Computed values

According to r²SCAN+D4, CdAsO2Cl (space group P21/m) (on the lattice of CdSbO2Cl) (remark: without LO-TO splitting) has a highest zone-center phonon frequency of 639 cm-1.
At the DFT-PBEsol level, Ga₃B₂P₃Sb₂ (space group No. 160) (biaxial ε∥ = +1%, (0001) plane) (remark: without LO-TO splitting) shows a highest zone-center phonon frequency of 677 cm-1.
At the SOGGA level, ordered InP₀.₇₅Sb₀.₂₅ (space group No. 38) (biaxial ε∥ = +1.5%, (100) plane) (remark: without LO-TO splitting) shows a highest zone-center phonon frequency of 299 cm-1.
At the hybrid DFT (HSE06) level, tantalum monosulfide (space group No. 166) (remark: without LO-TO splitting) shows a highest zone-center phonon frequency of 181 cm-1.